Calculated properties

| Crystal | System | Functional | Remark | Result |
|---|---|---|---|---|
| H out-diffusion at the stepped Rh(211) surface | 11 H per cell (15.5 nm⁻²), the most weakly bound one diffusing out from its most stable site within 2.15 Å depth to the most stable surface site while the others stay on the surface, no tunneling | r2SCAN+rVV10 + harmonic transition-state theory on rescaled rev-vdW-DF2 geometries and vibrations | not checked against measurements; the slab may have a lower magnetic state | log10 k (k in s⁻¹) at 200 °C 10.6; log10 k (k in s⁻¹) at 300 °C 11.0; log10 k (k in s⁻¹) at 400 °C 11.3 |
| bulkward diffusion of O at tetragonal-phase MoSi2(110) (Mo/Si termination) | O coverage 1.9 × 10¹⁴ cm⁻², on-surface → subsurface (to 2.15 Å depth), lowest-energy site for each | r2SCAN+rVV10 + harmonic transition-state theory on rescaled rev-vdW-DF2 geometries and vibrations | not checked against measurements | log10 k (k in s⁻¹) at 200 °C -13.2; log10 k (k in s⁻¹) at 300 °C -8.6; log10 k (k in s⁻¹) at 400 °C -5.4 |
| inward hopping of P at the Si termination of CoSi2(111) | P coverage 2.0 × 10¹⁴ cm⁻², on-surface → subsurface (to 2.58 Å depth), lowest-energy site for each | r2SCAN+rVV10 + harmonic transition-state theory on rescaled rev-vdW-DF2 geometries and vibrations | not checked against measurements; the thin clean slab is slightly more stable with its upper planes slid; the saddle leads to a state with a displaced host atom | log10 k (k in s⁻¹) at 200 °C -25.5; log10 k (k in s⁻¹) at 300 °C -18.9; log10 k (k in s⁻¹) at 400 °C -14.2 |
| outward migration of oxygen at Pd(111) | 6 O adatoms per cell (10.1 per nm²), the least tightly bound one going from its lowest-energy absorbed state 2.15–4.3 Å deep to the lowest-energy one up to 2.15 Å deep, the rest staying on the surface | r2SCAN+rVV10 + harmonic transition-state theory on rescaled rev-vdW-DF2 geometries and vibrations | not checked against measurements; the saddle leads to a state with another adatom moved | log10 k (k in s⁻¹) at 200 °C 6.1; log10 k (k in s⁻¹) at 300 °C 7.4; log10 k (k in s⁻¹) at 400 °C 8.2 |
| outward migration of atomic carbon at the aluminum-terminated (110) surface of Al3Ti | C areal density 1.4 nm⁻², from the energetically preferred site 2.15–5 Å below the surface to that in the top 2.15 Å | BEEF-vdW + harmonic transition-state theory on rescaled rev-vdW-DF2 geometries and vibrations | not checked against measurements; a whole plane shifted sideways, so it may depend on the slab's size | log10 k (k in s⁻¹) at 200 °C -5.9; log10 k (k in s⁻¹) at 300 °C -2.5; log10 k (k in s⁻¹) at 400 °C -0.2 |
| ZrSiO4 in non-crystalline form | reaction Si-O + NH3 → Si-NH2 + H-O of one molecule with one Si-O bond, single typical site: bond length 1.64 Å, Si under attack with 4 O neighbors, departing O with 2 Si neighbors and a bond angle of 120° | transition-state theory on r2SCAN+rVV10 | not checked against measurements; a learned potential made the glass; other bonds change too; may be several orders of magnitude too high; the search is unsure in glasses with a metal; the highest of 2 saddles; includes the molecule's move from another atom, where it may react more easily; no tunnelling or back reaction | decadic logarithm of the rate coefficient in s⁻¹ for a molecule in the site neighbouring the bond at 25 °C -29.3 |
| La2Si2O7 in non-crystalline form | reaction La-O + NH3 → La-NH2 + H-O of one molecule with one La-O bond, single 2.36 Å bond picked for low TS energy, attacked La 7-fold coordinated by O, leaving O 3-fold coordinated by La with its other bonds at 109° and 110° to this one | transition-state theory on r2SCAN+rVV10 | not checked against measurements; a learned potential made the glass; other bonds change too; the search is unsure in glasses with a metal; the attacked bond doesn't fully break; no tunnelling or back reaction | decadic logarithm of the rate coefficient in s⁻¹ for a molecule in the site neighbouring the bond at 400 °C 12.1; lg r at 400 °C (reaction frequency r per bond in s⁻¹, gas uptake equilibrated at 1 bar) 3.2; decadic logarithm of the rate coefficient in s⁻¹ for a molecule in the site neighbouring the bond at 900 °C 12.6; lg r at 900 °C (reaction frequency r per bond in s⁻¹, gas uptake equilibrated at 1 bar) 4.1 |
| phosphorus ingress at the Si/Ti-terminated (210) face of TiSi | axes b < c < a, 1.0 P atoms/nm², from its most stable site on the surface to that up to 2.15 Å deep | BEEF-vdW + harmonic transition-state theory on rescaled rev-vdW-DF2 geometries and vibrations | not checked against measurements; a lower route may have been missed; the saddle leads to a state with a displaced host atom | log10 k (k in s⁻¹) at 200 °C -19.3; log10 k (k in s⁻¹) at 300 °C -13.8; log10 k (k in s⁻¹) at 400 °C -9.9 |
| Si2N2O in non-crystalline form | reaction Si-O + H2S → Si-SH + H-O of one molecule with one Si-O bond, attack at the Si of one SiO3N1 unit, 1.63 Å bond picked for low saddle-point energy, leaving O shared by 2 Si with a bridging angle of 122° | transition-state theory on r2SCAN+rVV10 | not checked against measurements; a learned potential made the glass; may be several orders of magnitude too high; the attacked bond doesn't fully break; no tunnelling or back reaction | decadic logarithm of the rate coefficient in s⁻¹ for a molecule in the site neighbouring the bond at 25 °C -5.3; lg r at 25 °C (reaction frequency r per bond in s⁻¹, gas uptake equilibrated at 1 bar) -15.3 |
| HfO2 in non-crystalline form | reaction Hf-O + H2S → Hf-SH + H-O of one molecule with one Hf-O bond, local geometry of one site picked for low-energy transition and final states: 2.08 Å bond from the attacked Hf (6 O ligands) to the leaving O (bound to 3 Hf, angles to the bond 106° and 147°) | transition-state theory on r2SCAN+rVV10 | not checked against measurements; a learned potential made the glass; other bonds change too; may be several orders of magnitude too high; the search is unsure in glasses with a metal; the highest of 2 saddles; the attacked bond doesn't fully break; a higher saddle may lie on the way; no tunnelling or back reaction | decadic logarithm of the rate coefficient in s⁻¹ for a molecule in the site neighbouring the bond at 25 °C -9.0; lg r at 25 °C (reaction frequency r per bond in s⁻¹, gas uptake equilibrated at 1 bar) -24.8 |
| inward diffusion of B at the Si-terminated C49-TiSi2(021) surface | axes a < c < b, 1.2 B atoms/nm², from its most stable site on the surface to that up to 2.37 Å deep | rev-vdW-DF2 + harmonic transition-state theory | not checked against measurements; the real surface would probably be partly covered by its own adatoms; the saddle leads to a state with a displaced host atom | log10 k (k in s⁻¹) at 200 °C -2.0; log10 k (k in s⁻¹) at 300 °C 0.7; log10 k (k in s⁻¹) at 400 °C 2.5 |
| amorphous Al3O3N | reaction Al-O + NH3 → Al-NH2 + H-O of one molecule with one Al-O bond, at one 1.98 Å bond picked for a low transition state, with the attacked Al bonded to 4 O and 1 N, and the leaving O to 3 Al at angles of 89° and 138° to the bond | transition-state theory on r2SCAN+rVV10 | not checked against measurements; a learned potential made the glass; other bonds change too; may be several orders of magnitude too high; the search is unsure in glasses with a metal; includes the molecule's move from another atom, where it may react more easily; rough, as the saddle's unstable mode wasn't resolved; the attacked bond doesn't fully break; a higher saddle may lie on the way; no tunnelling or back reaction | decadic logarithm of the rate coefficient in s⁻¹ for a molecule in the site neighbouring the bond at 25 °C 4.1 |
| fluorine ingress at the Si/Ti-terminated (0001) face of Ti5Si3 | F overlayer of areal density 4.2 nm⁻² (2 atoms per cell), most weakly held atom penetrating from its optimal site no more than 2.15 Å beneath the surface to its optimal site 2.15 to 4.3 Å beneath it, remainder left adsorbed | RPBE + harmonic transition-state theory on rescaled rev-vdW-DF2 geometries and vibrations | not checked against measurements; run without spin, though it may be magnetic | log10 k (k in s⁻¹) at 200 °C -2.5; log10 k (k in s⁻¹) at 300 °C 0.2; log10 k (k in s⁻¹) at 400 °C 2.0 |
| migration of the F atom deeper into Ru at its (0001) surface | the most weakly bound atom of an adsorbed layer of 5.2 F atoms/nm² (3 per cell), with the others left on the surface, from its most stable site on the surface to that 2.15 to 4.3 Å deep | r2SCAN+rVV10 + harmonic transition-state theory on rescaled rev-vdW-DF2 geometries and vibrations | not checked against measurements; the saddle leads to a state with a displaced host atom; the saddle leads to a state with another adatom moved | log10 k (k in s⁻¹) at 200 °C -73.0; log10 k (k in s⁻¹) at 300 °C -58.2; log10 k (k in s⁻¹) at 400 °C -47.9 |
| outdiffusion of atomic nitrogen at the aluminum/ruthenium-terminated RuAl(110) surface | 4 N adatoms per cell (5.3 per nm²), the least tightly bound one going from its lowest-energy absorbed state 2.15–4.3 Å deep to the lowest-energy one up to 2.15 Å deep, the rest staying on the surface | BEEF-vdW + harmonic transition-state theory on rescaled rev-vdW-DF2 geometries and vibrations | not checked against measurements | log10 k (k in s⁻¹) at 200 °C -6.8; log10 k (k in s⁻¹) at 300 °C -3.3; log10 k (k in s⁻¹) at 400 °C -0.8 |
| inward hopping of F at the Si termination of PtSi(011) | in the b < a < c setting, the least strongly adsorbed atom of 5.1 F atoms/nm² (4 atoms/cell), the others still on the surface, from the most stable site in the top 2.37 Å to the most stable site 2.37 to 4.73 Å below the surface | rev-vdW-DF2 + harmonic transition-state theory | not checked against measurements | log10 k (k in s⁻¹) at 200 °C -7.0; log10 k (k in s⁻¹) at 300 °C -3.6; log10 k (k in s⁻¹) at 400 °C -1.2 |